DFT results

Task: estimate the r²SCAN result for As1 Te1 Y1 in Pnma, No. 62 (spin-restricted).
Answer: theoretical band gap 0.36 eV

Q: What does HSE06 give for Ba2 O6 Se1 Sr1 in Fm-3m, No. 225?
A: The theoretical band gap is 4.57 eV.

Q: What does DD-r²SCANH with spin-orbit coupling give for orthorhombic distrontium silicate?
A: The theoretical band gap is 8.07 eV.

Task: estimate the r²SCAN+rVV10 result for Ag1 Ga1 Mg1 Te3 in C222, No. 21.
Answer: density 5.18 g/cm^3, formation energy ΔEcp relative to the most competing phases 28 meV/atom and cohesive energy Ec 3.10 eV/atom

Task: estimate the r²SCAN result for Al9 Co8 Ti13(21-31) surface in R3m, No. 160.
Answer: surface energy γ 2.35 J m-2

Q: What does r²SCAN give for Ag7 O28 P8 Zn1 in C2, No. 5?
A: The density is 4.63 g/cm^3, the formation energy ΔEcp relative to the most competing phases is 14 meV/atom and the cohesive energy Ec is 4.55 eV/atom.

Q: What does HSE06 give for In2 S1 Se1 in P3m1, No. 156?
A: The theoretical band gap is 0.96 eV.

Task: estimate the r²SCAN result for Mg3 S4 Zn1 in P-43m, No. 215.
Answer: density 2.54 g/cm^3, formation energy ΔEcp relative to the most competing phases 32 meV/atom and cohesive energy Ec 3.76 eV/atom

Q: What does r²SCAN+rVV10 give for AgHC2O2 in P2_1/c, No. 14?
A: The modulus of elasticity in shear is 14 GPa and the elastic modulus is 38 GPa.

Task: estimate the r²SCAN result for Cu15 Te8 in P3m1, No. 156.
Answer: atomic volume 19.1 Å³ per atom

Q: What does r²SCAN give for As1 Mn1 Rh1 in P-62m, No. 189?
A: The density is 8.58 g/cm^3, the formation energy ΔEcp relative to the most competing phases is -19 meV/atom, the cohesive energy Ec is 4.36 eV/atom and the total density of states (TDOS) at EF is 0.54 per eV per atom.

Q: What does r²SCAN give for Bi16 Gd15 In1 O48 in R3, No. 146?
A: The atomic volume is 15.8 Å³ per atom.

Q: What does r²SCAN+rVV10 give for scheelite-type strontium molybdate(VI) in I4_1/a, No. 88?
A: The electron density-of-states effective mass is 3.04 mₑ, the hole density-of-states effective mass is 6.44 mₑ, the minimum energy separation to the next conduction band for states near the CBM is 0.09 eV, the smallest principal value of the conduction-band effective mass tensor is 2.24 mₑ, the m*e along the heaviest axis is 6.70 mₑ and the absolute CBM offset between spin channels is 0.00 eV.

Task: estimate the r²SCAN result for Cs1 Ga1 P1 in C2/m, No. 12.
Answer: K0 24 GPa

Task: estimate the HSE06 result for defect chalcopyrite HgAl2Te4.
Answer: theoretical lowest direct bandgap 1.96 eV and theoretical fundamental gap including spin–orbit effects 1.66 eV

Q: What does r²SCAN give for Cs4 Cu1 K2 O8 Si2 in P4_2/mnm, No. 136 (remark: the magnetic order is undecided)?
A: The magnetic moment per atom is 0.06 μB per atom.